Compound & Symmetry & System & expt. & Method & Theoretical bandgap [eV] \\
\hline
MnP-type platinum silicide & - & ε_biax = +3% in the (100) plane & unstrained PtSi (B31, Pnma): band gap = 0 eV (a metal, no gap) & HISS & 0.0 \\
Ta5NbAs2P4 & P1 & - & - & LDA & 0.0 \\
SrH2GeO2BrCl & Cm & - & - & HSE06 & 3.8 \\
Rb2TlInO4 & P2/m & +2% biaxial strain parallel to (010), zero out-of-plane strain & - & TM & 1.2 \\
YLiO2 & P63/mmc & - & - & HSE06 & 4.9 \\
SrHOI & P63mc & -2% biaxial strain in the (0001) plane & - & PBEsol & 3.4 \\
Mg5CdO6 & P-6m2 & lattice parameters set to Mg5ZnO6 values & - & PBE0-1/3 & 4.8 \\
InVO4 & Cmcm & +2.25% shear strain between [010] and [001] & - & evGW0@r²SCAN & 6.0 \\